Formula; Symmetry; Method; Remark; K/G; Speed of sound (longitudinal) [km s⁻¹]; S-wave velocity VS [km s⁻¹]; vm [km s⁻¹]; Debye temperature (ΘD) [K]; Minimum phonon thermal conductivity [W m-1 K-1]
Ag₇FeF₁₂; R3̄; r²SCAN+U; metallic, and in good metals electrons carry most of the heat; 5.51; 3.54; 1.35; 1.54; 188; 0.59
Y3Al2Ge2; Immm; r2SCAN; -; 1.36; 5.69; 3.47; 3.83; 404; 0.88
MnPd4Pt; Cmmm; r2SCAN; metallic, and in good metals electrons carry most of the heat; 2.65; 4.68; 2.35; 2.63; 318; 0.86
gamma-Zn3(PO4)2; P21/c; r2SCAN; -; 2.75; 5.50; 2.72; 3.05; 394; 1.1
Pb₂NdAl₃O₈; Pn3̄m; r2SCAN; -; 2.16; 5.43; 2.91; 3.25; 387; 1.0
La₃Pt₂AuIn₃; P6̄2m; r2SCAN; metallic, and in good metals electrons carry most of the heat; 2.54; 3.64; 1.85; 2.07; 213; 0.48
FePtSb₄; P2/m; r2SCAN; metallic, and in good metals electrons carry most of the heat; 1.80; 4.20; 2.37; 2.64; 279; 0.63
Li4CrPaO6; C2; r²SCAN+U; -; 2.11; 5.31; 2.86; 3.19; 438; 1.3
ScS; P6₃/mmc; r2SCAN; metallic, and in good metals electrons carry most of the heat; 1.75; 7.17; 4.08; 4.54; 517; 1.2
CuNi2GeO6; R3; r²SCAN+U; -; 2.52; 7.20; 3.67; 4.11; 579; 1.8
AsTeSe₄; C2/m; r²SCAN+rVV10; metallic, and in good metals electrons carry most of the heat; 2.57; 3.12; 1.58; 1.77; 180; 0.41
HfMnNiAl5; I4mm; r2SCAN; metallic, and in good metals electrons carry most of the heat; 1.70; 5.91; 3.39; 3.77; 457; 1.2